Calculated properties

Formula & Symmetry & Case & Method & Remark & Result \\
\hline
initially clean α-Al$_2$O$_3$(0001) surface with 2.9 O atoms per nm² each replaced by 2 Cl & - & reaction O(surface) + 2 HCl(g) → 2 Cl(surface) + H2O(g), in-plane supercell area: 1.37 nm2 & (RPA+rSE)@PBEsol//r2SCAN+rVV10 & not checked against measurements; a rebuilt layer, which a real surface needn't reach & ΔE$_r$ averaged over coverage from 0 to this value -1.46 eV \\
clean c-TaN(100) with a distorted structure & - & Si atom (bonded to 2 H and 2 N, and to N of the surface) of intact adsorbed SiH2(NEt2)2, adsorption density 0.65 nm⁻² & r2SCAN+rVV10 & the thin slab distorts; the surface is metastable, as it has a lower form & d$_{min}$(Si–H) 1.61 Å; longest Si–H bond length 1.62 Å; d$_{min}$(Si–N) 1.84 Å; longest Si–N bond length 1.85 Å; d(Si–N_surf) 1.74 Å; height z (z = 0 at the top heavy atom of the adsorbate-free surface) 1.2 Å \\
rearranged form of amorphous HfO2 with F, then modified (O replaced by 2 F: 0.8 per nm²) & - & recoil ejection of HfF from the surface, kick along the outward normal to the group HfF as a whole, which has 2 Hf-O and 5 Hf-F bonds to the surface and whose Hf lies 1.77 Å below the highest atom, 1.19 nm² cell at 0 K & RPBE on r2SCAN geometries & not checked against measurements; a learned potential made the glass & energy cost of removing a neutral HfF group with both fragment and surface held rigid 17.99 eV \\
CH$_3$O(ads) → HCHO(ads) + H(ads) on Si-terminated Mo$_5$Si$_3$(110) & - & - & optB88-vdW//rev-vdW-DF2 & not checked against measurements & ΔE$_{rxn}$ (species adsorbed separately) 0.03 eV \\
bimolecular surface reaction of RhCl(PF3)2 and BH2 adsorbates to Rh(PF3)2 and BH2Cl adsorbates on the (100) face of rhodium & - & - & r2SCAN+rVV10//rev-vdW-DF2 & this method puts whole depositions too far uphill; a bond is so stretched that an adsorbate may be little more than its pieces; a ligand is bound by another atom than usual & ΔE$_{rxn}$ (species adsorbed separately) 0.94 eV \\
the aqueous cleavage of the Si-N bond of SiF3-N(SiH3)2 (a cluster model of silicon nitride) by F⁻ & - & 2 further explicit waters, etchant at 1 mol/L, associative path & ωB97M-V/C-PCM//B3LYP-D4 & this method missed its lab check & relative Gibbs energy of intermediate 1 (adduct, 25 °C, separated reactants = 0) -49.0 kJ mol⁻¹; free energy of the second transition state (formation of the Si–O bond) relative to the isolated reactants at 25 °C -27.5 kJ mol⁻¹; free energy of intermediate 2 (an adduct) with respect to the isolated reactants at 25 °C -31.8 kJ mol⁻¹; Gibbs free energy change at 25 °C from the separated reactants to the third transition state (2 H transfers) 7.8 kJ mol⁻¹; free energy of adduct intermediate IM3 with respect to the isolated reactants at 25 °C -53.2 kJ mol⁻¹; G$_{rel}$ of the 4th TS (Si–N bond-breaking step, 25 °C, separated reactants as reference) -50.7 kJ mol⁻¹ \\
a-InGaZnO (In:Ga:Zn = 5:1:6) & - & O atom (bonded to 3 In and 1 Zn; 3.43 Å from the defect) at an O vacancy (charge 0; the missing O was bonded to 2 In and 2 Zn; nearest metals In at 1.6 Å, In at 1.9 Å, Zn at 2.3 Å, Zn at 2.7 Å and Zn at 2.9 Å) & HSE06 on r2SCAN geometries & such values missed their lab check; a learned potential made the glass; the sign means little, as η is near 1 & NQCC C_Q for ¹⁷O -1.87 MHz \\
low-density non-crystalline SiO$_2$ & - & reaction Si-O + H2 → Si-H + H-O of one molecule with one Si-O bond, 3 typical bonds, averaged & r2SCAN+rVV10 & barely checked against measurements; the glass is a bond-switching model; probably about 0.2 eV too low, to judge by coupled cluster on molecules; at some sites the attacked bond doesn't fully break & E$_{TS}$ (vs. free gas + empty glass) 2.55 eV; barrier to reaction from the molecule's energetically most favourable state beside the bond 2.64 eV \\
non-crystalline In-Zn oxide of metal composition In:Zn = 5:1 & - & In atom (bonded to 6 O; 3.58 Å from the defect) at an O vacancy (charge 0; the missing O was bonded to 3 In; nearest metals In at 1.8 Å, In at 1.9 Å, In at 2.2 Å, Zn at 3.4 Å and Zn at 3.5 Å) & LAK on r2SCAN geometries & such values missed their lab check, which had only other elements; a learned potential made the glass; it may ionize in a larger cell; includes a lasting rearrangement of the glass & ¹¹⁵In quadrupolar coupling constant C_Q -269 MHz \\
the gas-phase protolysis Hf(N(CH3)2)4 + N2H4 → Hf(N(CH3)2)3(NH2NH) + HN(CH3)2 & - & - & PW6B95-D3(BJ)//ωB97X-D3(BJ) & the same calculation in ωB97M-V missed its lab check on transition metals' reaction enthalpies & 298 K reaction enthalpy -27.1 kJ mol⁻¹ \\
gaseous BCl2(NiPr2) & - & name: dichloro(diisopropylamino)borane & ωB97M-V//ωB97X-D3(BJ) & - & energy change of the cation on relaxation from the neutral geometry -0.58 eV \\
COOH adsorbed on Ru(0001) precovered with 0.6 cymene per nm² & - & 1.59 nm² cell, cymene: p-cymene & RPBE//rev-vdW-DF2 & the same calculation in rev-vdW-DF2 missed its lab check on clean surfaces & formation energy referenced to gas-phase H$_2$O, CH$_4$ and H$_2$ 1.83 eV \\
a single P adatom on monolayer 1T-SnS2 & - & - & rev-vdW-DF2 & the same calculation in r2SCAN+rVV10 missed its lab check on barriers & adatom migration barrier for hopping in the most favourable direction 0.525 eV \\
rock salt GaN with Li on 8.33% of the cation sites and Hf on 16.7% of the cation sites & - & stress-free, one quasi-random Ga36Hf8Li4N48 cell & r2SCAN & not checked against measurements & a lattice parameter 4.310 Å \\
non-crystalline In-Ga oxide of metal composition In:Ga = 1:5 & - & Ga atom (with a share of the trapped electrons; neighbours O at 1.90, 1.96 and 2.08 Å; nearest metal In at 2.66 Å; 1.69 Å from the defect) at an O vacancy holding one H (charge -1; as H on metal; the missing O was bonded to 1 In and 2 Ga; nearest metals Ga at 1.7 Å, In at 1.9 Å, Ga at 2.1 Å, Ga at 3.1 Å and Ga at 3.6 Å) & HSE06 on r2SCAN geometries & such values missed their lab check; a learned potential made the glass; metals trap two of the electrons, and in HSE06 such forms are almost never as stable as charge +1 & ⁷¹Ga quadrupole coupling C_Q (eQV_zz/h) -38.6 MHz; EFG asymmetry parameter η 0.43 \\
the aqueous cleavage of the Sn-O bond of Sn(OH)3-OSn(OH)3 (a cluster model of SnO2) by H3PO4 & - & 1 further explicit water, etchant at 1 mol/L, a path on which the metal first binds the new group & ωB97M-V/SMD//B3LYP-D4 & this method missed its lab check; the change with temperature is unreliable; rough, as its top isn't a saddle; the metal has fewer neighbors than in many solids, so may react far more easily than its film; the metal may hold too few waters; ωB97M-V's barriers on metals are below measured ones; forms with a further bridge, which can be much lower, were left out & ΔG‡(80 °C, largest rise from reactants or any earlier minimum, incl. off-path) 48.5 kJ mol⁻¹; log10 k (Eyring, per bond, k in s⁻¹, 80 °C, 1 M etchant) 5.7; ΔG‡(160 °C, largest rise from reactants or any earlier minimum, incl. off-path) 48.9 kJ mol⁻¹; log10 k (Eyring, per bond, k in s⁻¹, 160 °C, 1 M etchant) 7.1 \\
wurtzite GaN & P6$_3$mc, No. 186 & Be-Ca pair ($\mathrm{Be_{Ga}}$–$\mathrm{Ca_{Ga}}$), charge -1, spin 1/2, about C1 symmetry, nucleus: Ga with 4 N at 1.94 to 1.96 Å, 4.46 Å from the atom with the most spin & DD-PBE0 on HSE06 geometries & the isotropic part lacks core polarization & isotropic hyperfine parameter a(⁶⁹Ga) 21.1 MHz; anisotropic part (A∥ − a$_{iso}$)/2 of the ⁶⁹Ga hyperfine interaction 7.54 MHz \\
amorphous Al$_2$O$_3$/amorphous SiO$_2$ heterostructure & - & O atom (bonded to 3 Al at 1.77 to 1.85 Å; 2.0 Å from the defect's centre; 1.6 Å into the amorphous Al2O3 from the interface) at an O vacancy with added 2 H (charge +2; 3.0 Å into the amorphous Al2O3 from the interface) in a stack & HSE06 & one small model of the interface & ground-state intrinsic atomic orbital (IAO) charge on the oxygen atom -0.90 e \\
BeSe & F-43m & cleavage on the (111) plane, cut between atomic planes 2.24 Å apart, with Be outermost on one side and Se on the other & r2SCAN & - & rigid-body separation energy E$_{sep}$ at a crack opening of 1.05 Å 1.628 J/m²; rigid-body separation energy E$_{sep}$ at a crack opening of 1.4 Å 2.177 J/m²; rigid-body separation energy E$_{sep}$ at a crack opening of 1.9 Å 2.792 J/m²; rigid-body separation energy E$_{sep}$ at a crack opening of 2.6 Å 3.266 J/m²; rigid-body separation energy E$_{sep}$ at a crack opening of 3.6 Å 3.529 J/m² \\
bare monoclinic ZrO2(001) & - & etch step *ZrF2 + *O + HF(g) → *ZrF2-F + *O-H (HF splitting its H-F bond; once the site has reacted with 2 HF), 1.07 nm² cell & r2SCAN+rVV10 & not checked against measurements; other bonds change too; the surface is metastable, as it has a lower form & reaction energy from separated reactants to product at the most favorable site found -1.66 eV \\
β-Ga2O3 & C2/m & Si on O's site, on the 4i site with 3 Ga neighbours at a mean 1.87 Å & r2SCAN with HSE06 band edges & an unsure finite-size correction; the host's gap may be too narrow; the carriers probably lie mostly on the host's atoms & charge-state transition level (4+/6+) referenced to the VBM 2.10 eV; charge-state transition level (4+/6+) under the CBM 2.10 eV \\
europium-doped Hf$_{0.5}$Zr$_{0.5}$O$_2$ in the polar Pca2_1 phase, Eu on 12.5% of cation sites with compensating V_O on 3.12% of O sites & - & zero pressure, single Hf$_{14}$Zr$_{14}$Eu$_4$O$_{62}$ SQS realization, uniform (no nucleation or domain walls) switching via Pbcm with through-plane O displacement past the cations & PBEsol & the same calculation in r2SCAN+rVV10 missed its lab check; real films switch at far lower fields & forward-switching intrinsic E$_c$, from the steepest gradient of the energy–polarization path 21.1 MV/cm; homogeneous-switching coercive field from the path's steepest slope, backward 28.0 MV/cm \\
Si vacancy near the SiO$_2$/Si(111) interface & - & depth 1.9 Å in Si (interface 1), site coordinated by 4 Si & HSE06 & one site in one model; a metastable level; a nearby site is lower; a lower state of another sort isn't counted; the carrier is trapped on other atoms nearby; this method missed its lab check; includes rebonding & charge transition level above the Si VBM for -2 → -1, at the fixed geometry of the initial charge state 0.96 eV; relaxation energy after the vertical transition from charge -2 to -1 0.02 eV; configuration coordinate displacement ΔQ for the -1/-2 transition 11.9 amu^½ Å \\
amorphous In-Ga-Zn oxide (In:Ga:Zn = 2:1:2) & - & In atom (bonded to 5 O at 2.08 to 2.30 Å), defect-free, quenched sample 5 & HSE06 on r2SCAN geometries & such values missed their lab check, which had only other elements; a learned potential made the glass & ¹¹⁵In quadrupolar coupling constant C_Q 255 MHz \\